DFT results

* NiRu (P4/mmm), (110) face, 5.4-Å-thick slab: vdW-DF-cx work function 4.99 eV
* IrPt, (010)-cut slab, thickness ≈ 8 Å: PBE work function 5.52 eV
* C2P2Te, nanosheet: PBEsol work function 5.18 eV
* Fe2Mn (I4/mmm), (001) face, 15.9-Å-thick slab: PBEsol (remark: doubtful) work function 4.79 eV